Simulation summary

bare cubic TaN(100), distorted, surface Ta atom (bonded to 5 N, and to N of the adsorbate; 0.5 Å below the adsorbate-free surface's top heavy atom; one of 3 alike) beside intact adsorbed Zr(NEtMe)4, coverage 0.65 per nm² | RPBE ΔSCF on r²SCAN+rVV10 geometries (remark: its lab check passed, but had no case like this; the thin slab distorts; the surface is metastable, as it has a lower form; the slab is probably too thin, so it may be 0.4 eV off) | binding energy offset of the tantalum 4f7/2 photoemission peak from the substrate's own peak -0.10 eV